Computed values

| crystal | symmetry | case | method | remark | result |
|---|---|---|---|---|---|
| gaseous PtBr3 | - | name: platinum tribromide | binary-encounter-Bethe (BEB) theory on Hartree-Fock orbitals with an ωB97M-V threshold | not checked against measurements; Hartree-Fock's electronic state may differ from DFT's | peak total electron-impact ionisation cross-section 16.1 Å²; electron energy at which the ionization cross section peaks 67 eV |
| TiB2 | No. 191 | Cu substituting for Ti | optB86b-vdW on r²SCAN geometries | not checked against measurements; may not be converged with the cell's size | solution energy of Cu relative to bulk Cu and bulk Ti 5.07 eV |
| low quartz (SiO2) | - | Hf substituting for Si neighboring interstitial O, charge 0, C1 symmetry, atom: the defect's O, with 1 O and 1 Hf as neighbours | RPBE at r²SCAN's lattice | - | Einstein wavenumber ν̃_E in the stiffest direction with the remaining atoms held fixed 592 1/cm |
| gas-phase dissociative ionization e⁻ + HfCl3(OtBu) → HfCl2(OtBu)⁺ + Cl + 2 e⁻ | - | - | PBE0-D3(BJ)//ωB97X-D3(BJ) | not checked against measurements | thermodynamic threshold energy at 0 K 12.16 eV |
| IrO(CH2CHCHCH2)(a) → Ir(CH2CHCHCH2)(a) + O(a) on the Ir(211) facet | - | - | RPBE//rev-vdW-DF2 | this method puts whole depositions too far uphill | surface reaction energy ΔE, each adsorbate in its own cell -0.74 eV |
| polar orthorhombic (Pca21) Hf0.5Zr0.5O2 with N on 1.56% of the anion sites and F on 1.56% of the anion sites | - | fully relaxed, one Hf16Zr16O62NF special quasirandom structure (SQS), single-domain, x_1 along the long axis and x_3 along P, with P referenced to fluorite | DFT (PBEsol) | not checked against measurements | stiffness matrix element C11 381 GPa; stiffness matrix element C22 387 GPa; stiffness matrix element C33 382 GPa; stiffness matrix element C23 130 GPa; stiffness matrix element C13 116 GPa; stiffness matrix element C12 150 GPa |
| YAgSi | No. 189 | r2SCAN-relaxed structure | LAK + Boltzmann transport with a constant relaxation time | the same calculation in r2SCAN missed its lab check on Hall coefficients for a constant mean free path; so anisotropic that a polycrystal's value can lie far from the mean | weak-field ordinary Hall coefficient at 295 K with the magnetic field along the a axis -46.2 ×10⁻¹⁰ m³/C; RH (ordinary, B → 0, B ∥ c, T = 295 K, negative if electron-like) 80.5 ×10⁻¹⁰ m³/C; 295 K ordinary Hall coeff. (low field, avg. over directions, − for electrons, + for holes) -3.95 ×10⁻¹⁰ m³/C |
| diamond cubic Si | Fd-3m | vacancy on Si's site, charge +2, no free-carrier scattering | r²SCAN + T-matrix and Boltzmann transport | this method missed its lab check on dopants that give free carriers; the change in the bonds probably reaches beyond the atoms calculated; a lower structure may have been missed; this charge state may not be the stable one; rough, as an atom is too loosely held to be harmonic; sensitive to a small gap between the defect's levels | defect concentration for a 10% reduction in lattice thermal conductivity at 300 K 1.5e+18 cm⁻³; defect concentration for a 50% reduction in lattice thermal conductivity at 300 K 3.1e+19 cm⁻³ |